Computed values

DD-PBE0 on HSE06 geometries run on hexagonal La2O3, Ge–vacancy defect pair (Ge_La–V_La), charge -1, spin 1/2, about C1 symmetry, nucleus: Ge with 4 O at 1.76 to 1.79 Å, part of the defect, 3.37 Å from the atom with the most spin (remark: this charge is never the stable one) finished: ⁷³Ge quadrupolar coupling constant = -19.6 MHz, N↑ − N↓ in the atom's Voronoi cell = -0.002 electrons
rev-vdW-DF2 run on Ir(111) (clean), band of the wag of NH2 bonded to two Ir (the higher in wavenumber of 2 such; one mode per cell) at the reacting site after the step N2H4 → NH2* + NH2* (N2H4 dissociates at its N-N bond), 1.0 nm² cell (remark: not checked against measurements; the product may have lower forms) finished: per-cell infrared absorption intensity for light polarized normal to the surface = 0.0 km/mol